First-principles data

formula & space group & system & theory & mean distance to the nearest neighbour [Å] & distance between the film's outermost nuclei [Å] & shortest distance between two atoms [Å] \\
\hline
TlMnVCl6 & P312 & (11-20) surface, 12.6 Å film & r2SCAN & 2.433 & 12.20 & 2.211 \\